Calculated properties

crystal, space group, system, theory, remark, result
orthorhombic LiO₅TeV, P2₁2₁2₁, "vanadium-on-Te antisite defect, in the growth that favours it most", r²SCAN with HSE06 band edges, -, formation energy with the Fermi level at midgap 0.79 eV
rhombohedral Co₃La₂Sn, R3̄m, -, r²SCAN + spin-orbit coupling, -, orbital magnetic moment of lanthanum with spins along the a axis -0.023 μ_B
orthorhombic CrZn₅, Cmmm, -, DFT-r2SCAN, -, Curie–Weiss temperature 133 K
monoclinic MnPd₄Sn, C2/m, -, r²SCAN + spin-orbit coupling, -, MAE density 0.086 MJ/m³; magnetocrystalline anisotropy (MCA) 0.051 meV per magnetic atom
junction between In₀.₁₈₇₅Al₀.₈₁₂₅As₀.₆₈₇₅Sb₀.₃₁₂₅ and InSb₀.₃₁₂₅As₀.₆₈₇₅ on a (001) GaSb substrate, -, -, HSE06 + spin-orbit coupling, -, calculated energy gap of InSb0.3125As0.6875 0.097 eV
PtSi3P2, P1, -, r²SCAN + spin-orbit coupling, "The undoped crystal's own electrons and holes change the coefficient by 10 μV/K or more up to 10¹⁹ per cm³ at 900 K, and the second set's often at heavier doping and lower temperature too. Those values hang on the gap, and on giving electrons and holes the same relaxation time. r2SCAN usually makes a gap too narrow. HSE06 gives these bands a gap of 1.00 eV", ni(300 K) 1.3e+13 per cm³
monoclinic Au₂Ba₂Zn₃, C2/m, 197Au Mössbauer parameters, DFT-r2SCAN, -, Mössbauer quadrupole splitting of gold 2.60 mm/s; EFG tensor eigenvalue Vzz for Au 24.2 ×10²¹ V/m²; ηQ(Au) 0.27
Tm3B5O12, Pmna, "C on O's site, site 4g at 0.25 0.34 0.25, in the growth that favours it most", r²SCAN with HSE06 band edges, further charges may be stable, "formation energy (charge +4, Fermi level at VBM) -3.23 eV; formation energy (charge +3, Fermi level at VBM) -1.23 eV"